t-ZrO₂ (101) slab in vacuum (P42/nmc, 3 cation layers), indexed on a 3.6 × 3.6 × 5.2 Å cell, in-plane lattice relaxed, with areas as cut, bare | r2SCAN+rVV10 (remark: not checked against measurements; the film left that phase as it relaxed, and what it became depends on the search) | average metal–oxygen bond distance for surface O bonded to 3 cations 2.18 Å | average Bader charge of 3-fold coordinated surface O -1.34 e | average metal–oxygen bond distance for surface O bonded to 4 cations 2.18 Å | average Bader charge of 4-fold coordinated surface O -1.35 e
freestanding HfO₂ thin film with (111) orientation and 3 cation layers derived from the R3 bulk structure, indexed on a 5.1 × 5.1 × 5.1 Å cell, bare, faces named by its polarization as cut | r2SCAN+rVV10 (remark: not checked against measurements; the film left that phase as it relaxed, and what it became depends on the search) | average M–O_3c bond length on the positive polar face 2.21 Å | average Bader charge of 3-fold coordinated O on the positive polar surface -1.35 e | average M–O_4c bond length on the positive polar face 2.18 Å | average Bader charge of 4-fold coordinated O on the positive polar surface -1.34 e
t-Hf₀.₅Zr₀.₅O₂ (101) slab in vacuum (P42/nmc, 5 cation layers), indexed on a 3.6 × 3.6 × 5.2 Å cell, Hf and Zr in alternate planes, at -3% biaxial strain, bare | r2SCAN+rVV10 (remark: not checked against measurements) | average bond length d_avg of O coordinated to 3 metal atoms at the surface with negative polarization charge 2.19 Å | avg. O Bader charge (bound to 3 cations, negative polar face) -1.34 e | average bond length d_avg of O coordinated to 4 metal atoms at the surface with negative polarization charge 2.19 Å | avg. O Bader charge (bound to 4 cations, negative polar face) -1.34 e